With ωB97X-D3(BJ), we obtain for the gas-phase insertion SiCl(CH3)3 + SiCl2 → CH3SiCl(CH3)SiCl2CH3 an activation entropy at 298 K and 1 bar (from separated reactants, singlet path) of -182.7 J/(mol K) and a zero-point contribution to the activation enthalpy (from separated reactants, singlet path) of 4.4 kJ/mol.

With ωB97M-V//ωB97X-D3(BJ), we obtain for the gas-phase dissociation MoHCl4⁻ → MoCl4⁻ + H (remark: not checked against measurements) a dissociation energy at 0 K of 2.00 eV.

With transition-state theory on ωB97M-V//r2SCAN+rVV10, we obtain for the etch step (*O)Si(CH3)3 + HBr(g) → (*O)SiBr(CH3)2 + CH4(g) (HBr replacing CH3) on methyl-capped low-cristobalite SiO2(101) with 2.4 trimethylsiloxyl groups and 2.4 OH per nm² (1.63 nm² cell) (remark: r2SCAN+rVV10 missed its lab check on barriers) a log10 of the rate of crossing the barrier in s⁻¹ (from the gas at 1 Torr, per free site, 25 °C) of -18.1, a log10 of the rate of crossing the barrier in s⁻¹ (from the gas at 1 Torr, per free site, 250 °C) of -9.3, a log10 of the rate of crossing the barrier in s⁻¹ (from the gas at 1 Torr, per free site, 600 °C) of -4.5, a log10 of the rate constant of crossing the barrier in s⁻¹ (from the adsorbed state, 25 °C) of -13.0, a log10 of the rate constant of crossing the barrier in s⁻¹ (from the adsorbed state, 250 °C) of -2.1 and a log10 of the rate constant of crossing the barrier in s⁻¹ (from the adsorbed state, 600 °C) of 3.7.

Calculations on Al(iPr-amd)Cl adsorbed on Al-terminated θ-CuAl2(001) (iPr-amd: N,N'-diisopropylacetamidinate) with rev-vdW-DF2 yield a shortest bond from adsorbate Al to surface Al of 2.53 Å, a shortest bond from adsorbate C to surface Al of 2.09 Å, a shortest bond from adsorbate N to surface Al of 2.01 Å, a Al-C bond length within the adsorbate of 2.50 Å, a longest C-C bond length within the adsorbate of 1.53 Å and a Al-N bond length within the adsorbate of 1.96 Å.